Simulation summary

| Crystal | Space group | Case | Functional | Result | measured |
|---|---|---|---|---|---|
| CdTlSbBr$_{6}$ | P312, No. 149 | - | DFT-PBEsol | cell parameter a 7.146 angstrom; c 7.077 angstrom; density ρ 4.870 g cm⁻³; nearest-neighbor distance averaged over all atoms 2.827 angstrom | - |
| In3Ga2P4As | I-4m2 | - | DFT-HSE06 | cell parameter a 4.066 angstrom; c 29.02 angstrom; density ρ 4.725 g cm⁻³; nearest-neighbor distance averaged over all atoms 2.469 angstrom; minimum distance from As to its nearest neighbors 2.593 angstrom; distance from arsenic to the furthest atom in its first coordination sphere 2.593 angstrom | - |
| VBaSSe$_{2}$ | Amm2, No. 38 | ferromagnetic | DFT-PBEsol | cell parameter a 5.773 angstrom; unit-cell edge length b 6.749 angstrom; c 11.79 angstrom; density ρ 5.472 g cm⁻³; nearest-neighbor distance averaged over all atoms 2.602 angstrom | - |
| CH$_{4}$N$_{2}$Se | P-42$_{1}$m, No. 113 | +2% isotropic strain within the (001) plane | HSE06+D3 | cell parameter a 6.369 angstrom; c 5.715 angstrom; density ρ 1.763 g cm⁻³; nearest-neighbor distance averaged over all atoms 1.159 angstrom; minimum distance from Se to its nearest neighbors 1.861 angstrom; distance from selenium to the furthest atom in its first coordination sphere 1.861 angstrom | - |
| Pb$_{2}$ZnFeO$_{6}$ | R3, No. 146 | - | DFT-r2SCAN | cell parameter a 5.476 angstrom; c 14.49 angstrom; density ρ 8.362 g cm⁻³; nearest-neighbor distance averaged over all atoms 2.055 angstrom; minimum distance from O to its nearest neighbors 1.997 angstrom; distance from oxygen to the furthest atom in its first coordination sphere 2.442 angstrom | - |
| Ru$_{2}$Y$_{2}$O$_{7}$ | Fd-3m, No. 227 | - | DFT-r2SCAN | cell parameter a 10.16 angstrom; density ρ 6.226 g cm⁻³; nearest-neighbor distance averaged over all atoms 2.057 angstrom; minimum distance from O to its nearest neighbors 2.003 angstrom; distance from oxygen to the furthest atom in its first coordination sphere 2.200 angstrom | a = 10.143 Å (pyrochlore, neutron powder diffraction) |
| Ga$_{2}$In$_{4}$Te$_{3}$Se$_{3}$ | P3m1, No. 156 | +2.4% isotropic strain within the (0001) plane | HSE06+D3 | cell parameter a 4.191 angstrom; c 25.50 angstrom; density ρ 5.217 g cm⁻³; nearest-neighbor distance averaged over all atoms 2.677 angstrom; minimum distance from In to its nearest neighbors 2.619 angstrom; distance from indium to the furthest atom in its first coordination sphere 2.807 angstrom | - |
| Ni$_{2}$Cu$_{2}$RhTi | Imm2, No. 44 | - | DFT-r2SCAN | cell parameter a 4.658 angstrom; unit-cell edge length b 4.717 angstrom; c 6.622 angstrom; density ρ 9.023 g cm⁻³; nearest-neighbor distance averaged over all atoms 2.459 angstrom | - |
| InBiSe2 | R3m | - | r2SCAN+rVV10 | cell parameter a 4.159 angstrom; c 23.41 angstrom; density ρ 6.843 g cm⁻³; nearest-neighbor distance averaged over all atoms 2.960 angstrom; minimum distance from Se to its nearest neighbors 2.894 angstrom; distance from selenium to the furthest atom in its first coordination sphere 3.028 angstrom | - |
| AuZnRbTe$_{2}$ | Cmme, No. 67 | +1.2% isotropic strain within the (010) plane | DFT-HSE06 | cell parameter a 6.675 angstrom; unit-cell edge length b 14.42 angstrom; c 7.252 angstrom; density ρ 5.738 g cm⁻³; nearest-neighbor distance averaged over all atoms 2.890 angstrom; minimum distance from Au to its nearest neighbors 2.595 angstrom | - |
| Pt$_{7}$PdW$_{2}$Mo$_{2}$ | Pmm2, No. 25 | +0.75% isotropic strain within the (001) plane | DFT-r2SCAN | cell parameter a 2.786 angstrom; unit-cell edge length b 3.992 angstrom; c 16.51 angstrom; density ρ 18.38 g cm⁻³; nearest-neighbor distance averaged over all atoms 2.726 angstrom; minimum distance from Pt to its nearest neighbors 2.696 angstrom | - |
| VNbN$_{2}$ | Imm2, No. 44 | - | DFT-r2SCAN | cell parameter a 2.865 angstrom; unit-cell edge length b 5.526 angstrom; c 4.936 angstrom; density ρ 7.303 g cm⁻³; nearest-neighbor distance averaged over all atoms 2.131 angstrom | - |